First-principles data

| formula | functional | r(Mo···Br) of the scissile bond in the transition structure [Å] | bromine-aluminum distance in the activated complex (bond being formed) [Å] | magnitude of the imaginary vibrational wavenumber at the saddle point, slab kept rigid [cm^-1] | net adsorbate charge at the transition state from Bader analysis [e] | ZPE correction to the forward barrier [eV] |
|---|---|---|---|---|---|---|
| *MoO2Br2 + *Al → *MoO2Br + *AlBr on Mo(111) | rev-vdW-DF2 | 3.82 | 2.77 | 38 | -1.55 | -0.02 |